Calculated properties

N-type carriers in Cu2CdGeSe2S2 (C2) was studied in HSE06 with spin–orbit coupling, where its peak τ-scaled power factor σS²/τ at 300 K equals 1.5 ×10¹⁰ W/(m K² s), its peak τ-scaled power factor σS²/τ at 600 K equals 6.2 ×10¹⁰ W/(m K² s) and its peak τ-scaled power factor σS²/τ at 900 K equals 14 ×10¹⁰ W/(m K² s).
Within HSE06 with spin–orbit coupling, holes in Ag3TaTe2Se2 (Cmm2) is found to have a peak τ-scaled power factor σS²/τ at 300 K of 5.8 ×10¹⁰ W/(m K² s), a peak τ-scaled power factor σS²/τ at 600 K of 18 ×10¹⁰ W/(m K² s) and a peak τ-scaled power factor σS²/τ at 900 K of 31 ×10¹⁰ W/(m K² s).
Within r2SCAN with spin–orbit coupling, hole carriers in AgBi3O2(PO4)2 (P1) is found to have a peak τ-scaled power factor σS²/τ at 300 K of 11 ×10¹⁰ W/(m K² s), a peak τ-scaled power factor σS²/τ at 600 K of 17 ×10¹⁰ W/(m K² s) and a peak τ-scaled power factor σS²/τ at 900 K of 17 ×10¹⁰ W/(m K² s).
Hole carriers in LiBNH5 (Pbca) was studied in HSE06 with spin–orbit coupling, where its peak τ-scaled power factor σS²/τ at 300 K equals 19 ×10¹⁰ W/(m K² s), its peak τ-scaled power factor σS²/τ at 600 K equals 32 ×10¹⁰ W/(m K² s) and its peak τ-scaled power factor σS²/τ at 900 K equals 41 ×10¹⁰ W/(m K² s).
Within r2SCAN with spin–orbit coupling, holes in Ba2Si3O8 (P21) (remark: The holes are so heavy that they may hop rather than move in bands, which the calculation assumes) is found to have a peak τ-scaled power factor σS²/τ at 300 K of 1.1 ×10¹⁰ W/(m K² s), a peak τ-scaled power factor σS²/τ at 600 K of 1.0 ×10¹⁰ W/(m K² s) and a peak τ-scaled power factor σS²/τ at 900 K of 1.0 ×10¹⁰ W/(m K² s).
Within HSE06 with spin–orbit coupling, holes in SrSF (Cmce) is found to have a peak τ-scaled power factor σS²/τ at 300 K of 8.9 ×10¹⁰ W/(m K² s), a peak τ-scaled power factor σS²/τ at 600 K of 17 ×10¹⁰ W/(m K² s) and a peak τ-scaled power factor σS²/τ at 900 K of 25 ×10¹⁰ W/(m K² s).
Within HSE06 with spin–orbit coupling, n-type carriers in stannite Ag2CdGeSe4 (I-42m) is found to have a peak τ-scaled power factor σS²/τ at 300 K of 1.2 ×10¹⁰ W/(m K² s), a peak τ-scaled power factor σS²/τ at 600 K of 3.4 ×10¹⁰ W/(m K² s) and a peak τ-scaled power factor σS²/τ at 900 K of 6.2 ×10¹⁰ W/(m K² s).
Hole carriers in CaCu2F8 (I422) was studied in r2SCAN with spin–orbit coupling (remark: The undoped crystal's own electrons and holes change the coefficient by 10 μV/K or more up to 10¹⁸ per cm³ at 900 K, and the second set's often at heavier doping and lower temperature too. Those values hang on the gap, and on giving electrons and holes the same relaxation time. r2SCAN usually makes a gap too narrow. HSE06 gives these bands a gap of 3.84 eV; The holes are so heavy that they may hop rather than move in bands, which the calculation assumes), where its peak τ-scaled power factor σS²/τ at 300 K equals 14 ×10¹⁰ W/(m K² s), its peak τ-scaled power factor σS²/τ at 600 K equals 13 ×10¹⁰ W/(m K² s) and its peak τ-scaled power factor σS²/τ at 900 K equals 10 ×10¹⁰ W/(m K² s).